PdCu$_{4}$Au$_{5}$ (space group #123); DFT (r2SCAN); calculated E$_{gap}$ with SO coupling: 0.00 eV
geminite (CuHAsO$_{4}$·H$_{2}$O); r2SCAN+rVV10; hole eff. mass (10° from [110]): 37 mₑ
Tl$_{2}$Mn$_{2}$ZrSe$_{4}$ (space group #12); DFT (r2SCAN); DOS at the Fermi level (SOC included): 0.20 per eV per atom
CuMnTeS (space group #160); DFT (r2SCAN); principal EFG component V$_{zz}$ at the Cu site: -4.66 ×10²¹ V/m²; asymmetry parameter of the electric field gradient at Cu: 0.05; magnitude of the Cu quadrupole coupling constant: 24.8 MHz; max. NQR freq. (Cu): 12.4 MHz; principal EFG component V$_{zz}$ at the Mn site: 2.84 ×10²¹ V/m²; asymmetry parameter of the electric field gradient at Mn: 0.01
Pd$_{4}$Au$_{2}$Bi$_{3}$ (space group #12); DFT (r2SCAN); unscreened Drude plasma energy: 4.02 eV; minimum principal-axis bare plasma energy ħω_p,min: 3.53 eV; −Re(ε)/Im(ε) at a wavelength of 633 nm: 0.34; total solar absorptance of an opaque surface: 36 %; visible light transmittance of a 10 nm film: 21 %; energy width ΔE of the hyperbolic window: 0.00 eV
Sc$_{6}$Ni$_{2}$Ag (space group #71); DFT (r2SCAN); perceptual lightness L*: 77; CIELAB a*: 0.00; colour coordinate b*: 3; colour coordinate C* (CIELAB): 3
Ag$_{5}$InGa$_{2}$ (space group #71); DFT (r2SCAN); plasma energy ħω_p: 6.92 eV; Fermi velocity v$_{F}$ (rms): 10.8 ×10⁵ m/s; ρ·λ: 11.7 ×10⁻¹⁶ Ω m²; lowest plasma frequency ω$_{p}$: 6.76 eV; max. plasma freq.: 7.21 eV; ρλ product along the best axis: 11.3 ×10⁻¹⁶ Ω m²
Sc$_{3}$Hf$_{3}$FeAs$_{2}$ (space group #189); DFT (r2SCAN); Sc 3d contribution to N(E$_{F}$) in states per eV per Sc atom: 0.67; Hf 5d contribution to N(E$_{F}$) in states per eV per Hf atom: 0.78; Fe 3d contribution to N(E$_{F}$) in states per eV per Fe atom: 0.37; As 4s contribution to N(E$_{F}$) in states per eV per As atom: 0.003; As 4p contribution to N(E$_{F}$) in states per eV per As atom: 0.075
CeSc(BO$_{3}$)$_{2}$ (space group #148); r2SCAN+U shifted to the HSE06 gap; refractive index perpendicular to the c axis at 589 nm: 1.78; refractive index at 589 nm for light polarized along c: 1.73
Sr$_{2}$RhRuO$_{8}$ (space group #1); DFT (r2SCAN); total magnetic moment per atom: 0.0 μB/atom
Sr2YCu2GaO7 (space group Ima2); DFT (r2SCAN); E(VB) − E(VB−1) in the spin channel of the valence-band maximum: 0.00 eV
Mg2NiIrAs2 (space group Ibam); DFT (r2SCAN); ΔH$_{f}$: -0.5 eV atom⁻¹
Cs$_{2}$SnBr$_{4}$Cl$_{2}$ (space group #12); r2SCAN+rVV10 shifted to the HSE06 gap; E$_{onset}$ (direct absorption, α = 1/μm): 3.13 eV; calculated E$_{onset}$ − E$_{g}$: 0.36 eV; E$_{onset}$ (direct absorption, α = 10/μm): 3.85 eV; optical absorption coefficient for vertical transitions at a wavelength of 589 nm: 0.00 per μm; photovoltaic efficiency limit of a 0.5 μm film from direct optical transitions: 3.0 %
Ba$_{6}$PN$_{2}$I$_{3}$ (space group #12); r2SCAN+rVV10; minimum Ba–N interatomic distance: 2.81 Å; minimum Ba–P interatomic distance: 3.13 Å; minimum Ba–I interatomic distance: 3.50 Å
CsSrGaSe$_{3}$ (space group #63); r2SCAN+rVV10; magnitude of the Sr quadrupole coupling constant: 23.3 MHz; max. NQR freq. (Sr): 3.68 MHz; principal EFG component V$_{zz}$ at the Ga site: -9.44 ×10²¹ V/m²; asymmetry parameter of the electric field gradient at Ga: 0.31; magnitude of the Ga quadrupole coupling constant: 39.0 MHz; max. NQR freq. (Ga): 19.8 MHz
Li$_{4}$FeSbO$_{6}$ (space group #5); r2SCAN+U shifted to the HSE06 gap; E$_{onset}$ (direct absorption, α = 1/μm): 3.93 eV; calculated E$_{onset}$ − E$_{g}$: 0.11 eV; E$_{onset}$ (direct absorption, α = 10/μm): 4.83 eV; optical absorption coefficient for vertical transitions at a wavelength of 589 nm: 0.00 per μm; photovoltaic efficiency limit of a 0.5 μm film from direct optical transitions: 0.1 %